[GGA-PBEsol] NiRh (space group #141), H_i[0], 36-atom cell, Rh-rich: formation energy E_f = 0.02 eV
[r²SCAN] PtRh (10-11) surface (space group #166), 7.0 Å film: γ_surf = 2.18 J m-2
[r²SCAN] MnFeCo2 (space group I-4m2) (remark: doubtful: it includes the strain energy of another functional's geometry): formation energy per atom = 0.17 eV/atom
[HISS] Si3Ge2Sn (1 0 0) surface (space group #119), 4.0 Å film, hydrogen-capped: calculated direct gap Eg,dir = 2.372 eV